First-principles data

At the PET-OMat-S (machine-learned potential) level, orthorhombic Fe3B4 (Immm) shows a heat of formation of -0.26 eV/atom.